{"compound": "GaAs0.9375Sb0.0625/AlAs on AlAs(110)", "method": "HSE06 with spin–orbit coupling", "conduction band offset ΔE_c (positive if lower in the first layer) [eV]": 0.169, "valence band offset ΔE_v (positive if lower in the second layer) [eV]": 0.696, "calculated bandgap of the first layer [eV]": 1.128, "calculated bandgap of the second layer [eV]": 1.992}
{"compound": "I4/mmm NbPd3(101)/R-3c GaF3(01-12) interface", "method": "r2SCAN+rVV10 with HSE06 band edges", "remark": "this method failed a lab check: a barrier's change between two metals on one substrate", "Φ_Bn [eV]": 1.59, "Φ_Bp [eV]": 6.18}
{"compound": "Fm-3m CoSi2(110) on P-4m2 HgCdTe2(112) [zincblende (110)]", "method": "r2SCAN+rVV10 with HSE06 band edges", "remark": "this method failed a lab check: a barrier's change between two metals on one substrate", "Φ_Bn [eV]": -0.19, "Φ_Bp [eV]": 0.62}
{"compound": "P63/mmc Ti2AlN(0001) deposited on Fm-3m HfO2(111)", "method": "r2SCAN+rVV10", "minimum interfacial distance [angstrom]": 2.06, "interfacial dipole shift [eV]": 1.33}
{"compound": "P63/mmc Ti2GaN(0001)/Ia-3 Ho2O3(100) interface", "method": "r2SCAN+rVV10 with HSE06 band edges", "remark": "this method failed a lab check: a barrier's change between two metals on one substrate; 4f levels left out", "Φ_Bn [eV]": 1.75, "Φ_Bp [eV]": 3.79}
{"compound": "Al0.125Ga0.875As–Ge0.9375Sn0.0625 heterointerface on a (110) Al0.125Ga0.875As substrate", "method": "HSE06 with spin–orbit coupling", "valence band offset ΔE_v (positive if lower in the second layer) [eV]": -0.816, "calculated bandgap of the first layer [eV]": 1.436, "calculated bandgap of the second layer [eV]": 0.487}
{"compound": "P42/mnm RuO2(110) deposited on Pm-3m CsHgF3(100)", "method": "r2SCAN+rVV10", "remark": "this method failed a lab check: work of separation", "work of separation (WoS) [J/m²]": 1.25}
{"compound": "crystalline Hf3Pb on top of a-ZrO2", "method": "r2SCAN", "remark": "a learned potential made the glass; this method failed its lab check", "effective work function (EWF) [eV]": 3.520}
{"compound": "Ti(10-11)/1L-MoSSe (Se side down) junction", "method": "r2SCAN+rVV10", "remark": "the sheet didn't stay whole", "work of separation without relaxation [J/m²]": 2.569, "interlayer distance [angstrom]": 1.923, "WF of the contact [eV]": 4.049, "vacuum-level shift ΔE_vac upon sheet adsorption [eV]": 1.157}
{"compound": "Cccm SrGa2Te4(010) deposited on P-3m1 HfSe2(0001)", "method": "r2SCAN+rVV10", "work of separation (WoS) [J/m²]": 0.33, "minimum interfacial distance [angstrom]": 3.19, "interfacial dipole shift [eV]": -1.18}
{"compound": "R-3m SrCN2(01-12) on P43212 Cu2S(100)", "method": "r2SCAN+rVV10 with HSE06 band edges", "valence band offset ΔE_v (positive if lower in the substrate) [eV]": -0.42, "conduction band offset ΔE_c (positive if lower in the substrate) [eV]": 2.67}
{"compound": "P-6m2 MoP(10-11) deposited on R32 Ni3Se2(10-11)", "method": "r2SCAN+rVV10", "work of separation (WoS) [J/m²]": 2.51, "minimum interfacial distance [angstrom]": 2.18, "Φ(film) − Φ(substrate) [eV]": -0.42}
{"compound": "Au on top of a-HfO2", "method": "r2SCAN", "remark": "a learned potential made the glass; this method failed a lab check: effective work function on HfO₂", "effective work function (EWF) [eV]": 4.922}
{"compound": "P21/c BaO2H2(001) deposited on P-1 HfZrO4(101) [baddeleyite (-101)]", "method": "r2SCAN+rVV10", "work of separation (WoS) [J/m²]": 1.35, "minimum interfacial distance [angstrom]": 1.48, "interfacial dipole shift [eV]": -1.59}
{"compound": "W3Mg on top of a-Al2O3", "method": "r2SCAN", "remark": "a learned potential made the glass; this method failed a lab check: effective work function on HfO₂", "effective work function (EWF) [eV]": 3.504}
{"compound": "Pm-3m Sc3InN(100) on Cmcm NiB(010)", "method": "r2SCAN+rVV10", "work of separation (WoS) [J/m²]": 2.72, "minimum interfacial distance [angstrom]": 2.27, "Φ(film) − Φ(substrate) [eV]": -1.80}
{"compound": "W3Si on top of a-ZrO2", "method": "r2SCAN", "remark": "a learned potential made the glass; this method failed a lab check: effective work function on HfO₂", "effective work function (EWF) [eV]": 4.122}
{"compound": "Pmmn CuTe(001)/I-42m Cu2ZnGeS4(103) interface", "method": "r2SCAN+rVV10 with HSE06 band edges", "remark": "this method failed a lab check: a barrier's change between two metals on one substrate", "Φ_Bn [eV]": 1.03, "Φ_Bp [eV]": 0.64}
{"compound": "ScSi deposited on Si(111), with segregated Te", "method": "r2SCAN", "interfacial energy σ [J/m²]": 0.96}
{"compound": "Yb3Ge5 deposited on GaAs(001)", "method": "r2SCAN with HSE06 band edges", "remark": "this method failed a lab check: a barrier's change between two contacts on one III–V crystal; this method failed a lab check: a barrier's change between two nitrides or other such compounds on Si or Ge", "Φ_Bn [eV]": 0.21, "Φ_Bp [eV]": 1.01}
{"compound": "C2/m CuAl(11-2) deposited on Immm K2PtS2(011)", "method": "r2SCAN+rVV10", "remark": "this method failed a lab check: work of separation", "work of separation (WoS) [J/m²]": 0.81}
{"compound": "InOs on top of a-ZrO2", "method": "r2SCAN with HSE06 band edges", "remark": "a learned potential made the glass; doubtful", "Φ_Bp [eV]": 3.925}
{"compound": "Pd2B deposited on CdS(0001)", "method": "r2SCAN", "interfacial energy σ [J/m²]": 0.78}
{"compound": "W3Nb on top of a-Al2O3", "method": "r2SCAN with HSE06 band edges", "remark": "a learned potential made the glass; doubtful", "Φ_Bp [eV]": 4.281}
{"compound": "interfacial La_Ti in TiSi(010)/Si(110)", "system": "at a coverage of 1.59 × 10¹⁴ atoms cm⁻²", "method": "HSE06", "remark": "the contact is strongly strained; a lone dopant may differ; an idealized interface; the same calculation in r2SCAN failed its lab check", "E(solute at interface) − E(solute in bulk TiSi) [eV]": -2.97}
{"compound": "amorphous Hf0.7Ti0.3O2 on 4H-SiC", "method": "dielectric-dependent PBE0", "remark": "a learned potential made the glass", "calculated E_g,ins [eV]": 5.290}
{"compound": "Fm-3m Rh(100) deposited on Fm-3m NiO(100)", "method": "r2SCAN+rVV10", "minimum interfacial distance [angstrom]": 2.16, "interfacial dipole shift [eV]": 1.02}
{"compound": "In0.25Ga0.75N–GaN heterointerface on a (10−10) GaN substrate", "method": "HSE06 with spin–orbit coupling", "conduction band offset ΔE_c (positive if lower in the first layer) [eV]": 0.589, "calculated bandgap of the first layer [eV]": 2.429, "calculated bandgap of the second layer [eV]": 3.222}
{"compound": "F-43m AlSb(110)/Pnma LaGaO3(001) interface", "method": "r2SCAN+rVV10 with HSE06 band edges", "valence band offset ΔE_v (positive if lower in the substrate) [eV]": 3.16, "conduction band offset ΔE_c (positive if lower in the substrate) [eV]": -0.79}
{"compound": "Sr(001)/SnO2(100)", "method": "r2SCAN+rVV10 with HSE06 band edges", "Φ_Bn [eV]": -0.84}
{"compound": "Bi(0001)/1L-SnO junction", "method": "r2SCAN+rVV10 with HSE06 band edges", "remark": "this method failed a lab check: a barrier's change between two contacts, against spectra", "Φ_Bn [eV]": 1.786, "Φ_Bp [eV]": 2.202}
{"compound": "crystalline AlTa on top of a-Al2O3, with 4.5 O/nm² at the interface", "method": "r2SCAN", "remark": "a learned potential made the glass", "electrode work function (WF) after interface cleavage [eV]": 4.340, "ideal work of separation with unrelaxed surfaces [J/m²]": 2.179}